First-principles data

LiCa$_{4}$Ga$_{3}$N$_{6}$ (Im$\bar{3}$m)
functional: SCAN+rVV10
mean electron effective mass: 0.28 electron masses

AgPS$_{3}$ (Immm)
functional: r²SCAN
mean electron effective mass: 0.56 electron masses